When Mn3Zn5 [Cmmm] is calculated with r²SCAN, the bulk modulus is 91 GPa.
When Y2V3O9 [P21, No. 4] is calculated with r2SCAN+U, the bulk modulus is 162 GPa.